First-principles data

Calculations on CdFeF6 (P-1) (element: Li) with r²SCAN+U yield an average Li binding energy at interstitial sites of 6.28 eV/atom, an average open-circuit voltage (OCV) for Li insertion of 6.28 V, a relative volume change on filling with lithium of 6.7 %, a lithium uptake in atoms per formula unit of 1 and an energy above competing phases after full Li insertion of 29 meV per atom.